trigonal AlIn2N3 (P-3m1), (0001) biaxial strain, ε = -2.4% by DFT (PBEsol) → strain energy per atom 20.01 meV per atom, average in-plane stress (tensile positive) -12.17 GPa
HgInPTe (R3m), +1.5% biaxial strain in the (10-10) plane by PET-MAD-S 1.6 (machine-learned potential) → strain energy per atom 4.102 meV per atom, average in-plane stress (tensile positive) 1.407 GPa
RaSrSTe (R3m), +3% uniaxial strain along [0001], other dimensions held by DFT (PBEsol) → strain energy per atom 5.956 meV per atom, applied uniaxial stress (σ > 0 for tension) 1.800 GPa
triclinic O6TaVZn (P1), (001) biaxial strain, ε = +2% by DFT (PBEsol) → strain energy per atom 2.899 meV per atom, average in-plane stress (tensile positive) 1.611 GPa
Ag2HgBr2I2 (P1), -0.75% biaxial strain in the (010) plane by GFN1-xTB (tight binding) → strain energy per atom 0.233 meV per atom, average in-plane stress (tensile positive) -0.141 GPa
lonsdaleite Ge, biaxially strained by +2.4% in the (0001) plane, cell otherwise fixed by r2SCAN meta-GGA (remark: doubtful) → strain energy per atom 13.18 meV per atom
3R-WS2 (R3m), +2.4% uniaxial strain along [11-20] by rev-vdW-DF2 → strain energy per atom 6.552 meV per atom, applied uniaxial stress (σ > 0 for tension) 4.944 GPa
monoclinic CdFO2Sb (P2_1/m), (100) biaxial strain, ε = +1% by rVV10 → strain energy per atom 1.212 meV per atom, average in-plane stress (tensile positive) 1.205 GPa
monoclinic Al3Ga3InP4Sb3 (Cm), (001) biaxial strain, ε = +3% by DFT (PBEsol) → strain energy per atom 15.28 meV per atom, average in-plane stress (tensile positive) 3.261 GPa
cubic Ag3FO4S (P-43m), -3% [110] uniaxial strain by DFT (PBEsol) → strain energy per atom 0.496 meV per atom, applied uniaxial stress (σ > 0 for tension) -0.447 GPa
baddeleyite-type TiO2 (P21/c), +3% shear strain between [100] and [010] by DFT (PBEsol) → strain energy per atom 3.527 meV per atom, σ_shear 3.936 GPa
orthorhombic Br2ILa (Cmc2_1), +1% [100] uniaxial strain by r2SCAN+D3(BJ) → strain energy per atom 0.509 meV per atom, applied uniaxial stress (σ > 0 for tension) 0.469 GPa
tetragonal As4Be2SiSn (I-4), biaxially strained by +1.6% in the (110) plane, cell otherwise fixed by DFT (PBEsol) → strain energy per atom 5.749 meV per atom, average in-plane stress (tensile positive) 2.746 GPa
orthorhombic LaScO3 (Pnma), +2.4% uniaxial strain along [010], other dimensions held by DFT (PBEsol) → strain energy per atom 5.765 meV per atom, applied uniaxial stress (σ > 0 for tension) 5.663 GPa
rhombohedral Hg5Se2Te3 (R3m), +1.5% [1-100] uniaxial strain by Stillinger-Weber (force field) → strain energy per atom 0.971 meV per atom, applied uniaxial stress (σ > 0 for tension) 0.666 GPa
orthorhombic S2Sc2Se (Immm), +2% [001] uniaxial strain, lateral dimensions fixed by DFT (PBEsol) → strain energy per atom 1.798 meV per atom, applied uniaxial stress (σ > 0 for tension) 1.468 GPa
orthorhombic Ge2SiSn (Pmm2), -0.8% [100] uniaxial strain by DFT (PBEsol) → strain energy per atom 0.487 meV per atom, applied uniaxial stress (σ > 0 for tension) -0.824 GPa
rhombohedral Al3GaN4 (R-3m), (0001) biaxial strain, ε = -2% by r2SCAN meta-GGA → strain energy per atom 16.70 meV per atom, average in-plane stress (tensile positive) -15.98 GPa
trigonal Ge2Si (P3m1), (0001) biaxial strain, ε = -2.25% by Tersoff (force field) → strain energy per atom 13.96 meV per atom, average in-plane stress (tensile positive) -4.716 GPa
rhombohedral Al2NP (R3m), (0001) biaxial strain, ε = -2.4% by rev-vdW-DF2 → strain energy per atom 12.26 meV per atom, average in-plane stress (tensile positive) -5.166 GPa
cubic LiPtScSi (F-43m), (001) biaxial strain, ε = -1% by DFT (PBEsol) → strain energy per atom 1.772 meV per atom, average in-plane stress (tensile positive) -1.827 GPa
orthorhombic C2CuN3 (Cmcm), (001) biaxial strain, ε = -2% by rVV10 → strain energy per atom 1.114 meV per atom, average in-plane stress (tensile positive) -0.704 GPa
LiH (R3m), -1.5% biaxial strain in the (0001) plane by BEEF-vdW → strain energy per atom 1.581 meV per atom, average in-plane stress (tensile positive) -1.773 GPa
chalcopyrite As2SnZn, -1.6% [001] uniaxial strain by vdW-DF2 → strain energy per atom 1.058 meV per atom, applied uniaxial stress (σ > 0 for tension) -0.718 GPa
tetradymite-type Bi2Te2Se (R-3m), -3% uniaxial strain along [1-100] by optB86b-vdW → strain energy per atom 4.827 meV per atom, applied uniaxial stress (σ > 0 for tension) -1.540 GPa
orthorhombic AlAsInP (Pmm2), -0.75% [001] uniaxial strain by r2SCAN+D3(BJ) → strain energy per atom 0.278 meV per atom, applied uniaxial stress (σ > 0 for tension) -0.493 GPa
orthorhombic CN4Si2 (Aea2), under +2.25% shear between [001] and [100] by r2SCAN meta-GGA → strain energy per atom 1.852 meV per atom, σ_shear 2.002 GPa
tetragonal Ag2InS4Sc (I-4), under +1.2% shear between [001] and [100] by r2SCAN+D3(BJ) → strain energy per atom 0.155 meV per atom, σ_shear 0.172 GPa
triclinic CsKSSb2Se3 (P1), (001) biaxial strain, ε = -2.25% by DFT-LDA → strain energy per atom 2.757 meV per atom, average in-plane stress (tensile positive) -0.605 GPa
Al6PAs2Sb3 (P3m1), +0.75% biaxial strain in the (0001) plane by PET-OMat-S (machine-learned potential) → strain energy per atom 1.173 meV per atom, average in-plane stress (tensile positive) 0.944 GPa
cubic HgTe (F-43m), biaxially strained by +1.5% in the (110) plane, cell otherwise fixed by PET-OMat-S (machine-learned potential) → strain energy per atom 4.435 meV per atom, average in-plane stress (tensile positive) 1.161 GPa
orthorhombic HgP2 (Pna2_1), -0.75% [001] uniaxial strain by r2SCAN meta-GGA → strain energy per atom 0.270 meV per atom, applied uniaxial stress (σ > 0 for tension) -0.495 GPa